Within DFT-r2SCAN, Sc3IrSi3 (space group Pnma, no. 62) is found to have a calculated energy gap of 0.00 eV.